{"formula": "gallium antimonide", "sg": "No. 216", "case": "relaxed [111] tensile loading at a fixed hydrostatic pressure of 4 GPa, with the pressurized crystal as the stress and strain reference", "xc": "HSE06 on r2SCAN geometries", "remark": "on a coarse k-mesh that may miss the band edges", "E_g at the highest stress reached with r2SCAN [eV]": 0.00}
{"formula": "germanium", "sg": "No. 227", "case": "ordered Sn-for-Ge substitution (1 per 16 Ge sites), F-43m Ge15Sn cell, zero net charge, (111)[11-2] shear deformation with all other strains free to relax", "xc": "HSE06 on r2SCAN geometries", "remark": "on a coarse k-mesh that may miss the band edges", "HOMO–LUMO gap at the maximum r2SCAN stress (zero if the dopant introduces carriers) [eV]": 0.00}